{"formula": "TiGeO4", "sg": "#65", "case": "T/K = 300", "xc": "r²SCAN", "κ_L [W m⁻¹ K⁻¹]": 19, "lattice thermal conductivity without isotope scattering [W m⁻¹ K⁻¹]": 19, "κ_lat (grain size 100 nm) [W m⁻¹ K⁻¹]": 13, "phonon thermal diffusivity [mm²/s]": 6.3, "volumetric specific heat at constant volume [MJ/(m³ K)]": 2.99, "anharmonic phonon line width in % of frequency (heat-capacity-weighted average)": 2.3}
{"formula": "Sc3Cu4Si4", "sg": "#71", "xc": "r²SCAN", "ρ(300 K) [μΩ cm]": 17.0}
{"formula": "AgAl3As2Se2", "sg": "#115", "xc": "r²SCAN", "n (E ⊥ c)": 2.649, "n (E ∥ c)": 2.671}
{"formula": "NbO2", "sg": "#88", "experimental value": "NbO2 (low-temperature tetragonal, I41/a): electronic permittivity = 7.4 (along c, 298 K, IR reflectance oscillator fit)", "xc": "HSE06", "high-frequency relative permittivity": 7.84, "n": 2.80, "optical anisotropy Δn": 0.243, "below-gap reflectance": 0.224, "electronic polarisability [Å³ per formula unit]": 5.83}